Simulation summary

Compound & Symmetry & Theory & ε$_{1}$ at 633 nm & Dielectric loss factor ε″ at 633 nm wavelength \\
\hline
Ba1 Ge3 Ni1 & I4mm & DFT (r2SCAN) & 3.2 & 21 \\